derived from AMSET without the carriers' screening of phonons (r²SCAN's bands fitted to HSE06's, with spin-orbit coupling), and from the phonons' Boltzmann equation (r²SCAN+rVV10) run on InLiTe4Zn2 (I-42m) finished: peak p-type ZT at 600 K with the lattice thermal conductivity scaled from 300 K = 0.213
r²SCAN+U run on spinel zinc cobaltite finished: Γ_4ph/Γ_total of heat-carrying phonons at 300 K (r2SCAN+U, BTE) = 3.6 %, enhancement of lattice thermal conductivity by isotopic purification at 300 K (r2SCAN+U) = 4.29 %
DFT (r2SCAN) run on AlCu2GaTe4 (I-4), temperature: 300 finished: r2SCAN Boltzmann-transport lattice thermal conductivity κl along the best-conducting direction at 300 K = 11.05 W/(m K), r2SCAN-BTE orientationally averaged lattice thermal conductivity at 300 K in the isotopically pure limit = 11.21 W/(m K), τ_4ph⁻¹/τ_tot⁻¹ for heat-carrying modes (r2SCAN-BTE, T = 300 K) = 15.0 %, cutoff MFP giving half of the total lattice thermal conductivity at 300 K by the BTE with the r2SCAN meta-GGA = 215.3 nm, κL along a at 300 K (BTE, r2SCAN) = 11.05 W/(m K), κL along b at 300 K (r2SCAN, phonon BTE) = 11.05 W/(m K)
r²SCAN+rVV10, with independent particles run on Ni2Sb2Sm (P4/nmm) finished: optical constant k of the film at 193 nm = 2.39, index of refraction of the film at 193 nm = 1.61, layer thickness d (OD = 3, λ = 193 nm) = 45 nm